First-principles data

Task: estimate the rev-vdW-DF2//r²SCAN+rVV10 result for the etch step (*O)3SiF + HF(g) + H2O(g) → (*O)2SiF2 + *OH + H2O(g) (HF breaking the Si-O back bond, with H2O as the proton's relay; biaxially strained by -4%) on (101)-oriented α-cristobalite SiO2 with 4.9 single surface silanol groups per square nanometer (periodic slab with a lateral area of 1.50 nm²) (remark: r2SCAN+rVV10 missed its lab check on barriers).
Answer: activation barrier (from the adsorbed state) 1.38 eV, transition-state energy (relative to the separated reactants) 0.16 eV and reverse barrier (from the adsorbed products) 0.24 eV

Task: estimate the LC-ωPBE-D3(BJ)/SMD//B3LYP-D4 with no outer waters and a literature proton hydration energy result for the aqueous equilibrium [Pb(C5H7O2)(H2O)3]⁺ ⇌ [Pb(C5H7O2)(OH)] + 2 H2O + H⁺ (ligand, in any protonation state: acetylacetonate) (remark: the same calculation in ωB97M-V/SMD missed its lab check; the method's mean absolute error on like measurements is 4.1 log units).
Answer: pKa at 25 °C 7.6